| formula | space group | system | functional | result |
|---|---|---|---|---|
| Y3Cu2Al | P4/mmm | - | SevenNet-0 (machine-learned potential) | bulk modulus 71 GPa |
| Pt<sub>3</sub>ZnPb<sub>2</sub> | Cmcm, orthorhombic | - | optB88-vdW | density of states within about 0.4 eV of the Fermi level 0.371 states/eV per atom |
| ordered Ga<sub>0.5</sub>Al<sub>0.5</sub>As<sub>0.75</sub>Sb<sub>0.25</sub> | P3m1, trigonal | neutral As vacancy (next to 1 Al and 3 Ga), 32-atom cell | HSE | calculated gap between filled and empty levels 0.000 eV |
| Co2Pt4Ni3 | C2/m | - | HISS | magnetic moment 1.01 μB per atom |